DFT results

Crystal & System & Theory & Remark & Result \\
\hline
Al_In point defect close to the interface of amorphous HfO$_{2}$ on amorphous In$_{3}$GaZn$_{2}$O$_{8}$ & 1.5 angstroms inside the In$_{3}$GaZn$_{2}$O$_{8}$ (amorphous) from interface 1 & HISS & one site in one model; includes a wider rearrangement of the stack; the same calculation in HSE06 missed its lab check & transition level above valence band of amorphous In3GaZn2O8 (+2/0) 1.34 eV \\
O vacancy near the amorphous Al$_{2}$O$_{3}$/amorphous In$_{3}$GaZn$_{2}$O$_{8}$ interface & 1.1 Å from interface 1 in a-In$_{3}$GaZn$_{2}$O$_{8}$, coordinated by 1 Ga, 1 In and 1 Zn & HISS & one site in one model; one charge is only metastable; the glass itself may hold the carrier; includes a wider rearrangement of the stack; not converged with the cell's size; the same calculation in HSE06 missed its lab check & transition level above valence band of amorphous In3GaZn2O8 (+1/0) 3.33 eV \\